Calculated properties

- hexagonal gallium nitride, Li at the Ga position (LiGa), M_tot = 3 μ_B at q = +1, M_tot = 2 μ_B at q = 0: HISS + one-dimensional multiphonon theory with HSE06 coupling (remark: the same atoms are lower as another defect; the spin is unsure; from an extrapolated curve; such values missed their lab check badly, and real capture can be far faster) direct multiphonon-emission cross section for valence-band hole capture at room temperature, q = 0 9.1e-15 cm²